Calculated properties

Crystal, Space group, System, Functional, Remark, Result
rhombohedral BaSrPdCu, R3m, -, r2SCAN+rVV10, -, calculated E_gap 0.00 eV
tetragonal BaTiO3, P4mm, Cu on Ba's site, r2SCAN with HSE06 band edges, "By its imaginary polar vibration the perfect crystal would distort at 0 K, and these numbers are for the undistorted form", transition level ε(+1/0) measured from the VBM 1.38 eV; transition level ε(+1/0) measured down from the CBM 1.93 eV; transition level ε(0/-1) measured from the VBM 2.60 eV; transition level ε(0/-1) measured down from the CBM 0.71 eV
orthorhombic CoGeTe, Pbca, missing cobalt atom (V_{Co}), r2SCAN with HSE06 band edges, -, number of unpaired electrons in the +1 charge state 0.00; number of unpaired electrons in the 0 charge state 1
orthorhombic V2O5(100) surface, Pnma, O termination above VO2, r2SCAN+rVV10, -, cleavage energy E_cl 24.7 meV Å⁻²; azimuthally averaged tensile surface stress 0.0 N/m
orthorhombic In2Se3, Imm2, zinc-for-indium substitution (Zn_{In}), HSE06 hybrid DFT, further charges may be stable, transition level ε(0/-1) measured from the VBM 0.37 eV; transition level ε(0/-1) measured down from the CBM 0.76 eV
monoclinic Sr3Fe2WO9(001) surface, C2/m, a half-occupied layer of Fe2O2 termination above O, r2SCAN+U, -, filled surface-state level above E_v 0.58 eV; energy of the lowest unoccupied surface state below the CBM 0.17 eV; azimuthally averaged tensile surface stress 0.9 N/m
luzonite-type In0.25Ga0.75P, P-43m, silicon-for-gallium substitution (Si_{Ga}), r2SCAN with HSE06 band edges, -, transition level ε(+1/0) measured from the VBM 2.03 eV; transition level ε(+1/0) measured down from the CBM 0.02 eV
SrHfO3, Pnma, "interstitial H, in the growth that favours it most", r2SCAN with HSE06 band edges, -, E_form at the VBM (q = +1) -1.70 eV; E_form at the VBM (q = -1) 6.60 eV
Heusler Ni2TiAl(111) surface, -, a half-occupied layer of Ni termination above Al, r2SCAN meta-GGA, -, WF 4.10 eV
G-phase V6Ni16Si7(100) surface, -, a half-occupied layer of Si termination above V, r2SCAN meta-GGA, -, "V magnetic moment (topmost sites, within atomic spheres) 1.08 μ_B"
monoclinic Ba2Si3O8, P21/c, "chlorine-for-oxygen substitution (Cl_{O}), on the 4e position, fractional coordinates 0.23, 0.23, 0.48", HSE06 hybrid DFT, -, transition level ε(+1/-1) measured from the VBM 4.84 eV; transition level ε(+1/-1) measured down from the CBM 1.46 eV
orthorhombic SrSiO3(001) surface, P212121, "O termination above Sr, from the bulk band edges", r2SCAN meta-GGA, -, E_vac − E_VBM 6.05 eV
trigonal CaCu2S2, P-3m1, nitrogen-for-sulfur substitution (N_{S}), r2SCAN with HSE06 band edges, -, transition level ε(0/-1) measured from the VBM 0.07 eV; transition level ε(0/-1) measured down from the CBM 2.35 eV
YFe0.75V0.25O3, Pnma, disordered solid solution, r2SCAN+U, -, E_form -2.97 eV per atom
monoclinic ZrO2, P21/c, potassium interstitial defect (K_{i}), r2SCAN with HSE06 band edges, further charges may be stable, "E_ZPL (hole capture, initial charge 0) 4.47 eV; relaxation energy E_rel (hole capture, initial charge 0) 0.59 eV; average phonon energy for hole capture in charge state 0 71 meV; Huang–Rhys factor (lower bound) for hole capture in the 0 charge state 8.3; classical hole capture barrier from the configuration coordinate diagram (initial charge 0) 6.42 eV; peak emission energy E_em for hole capture at charge 0 (if radiative) 3.88 eV"
Fe0.5In0.5PO4, Cmcm, random alloy, r2SCAN+U, -, ΔE_mix 6.5 meV atom⁻¹; ΔH_mix/[x(1 − x)] 0.157 eV per shared site; net spin magnetic moment per atom 0.00 μB per atom; calculated density 4.34 g/cm^3; V/V_Vegard − 1 0.2 %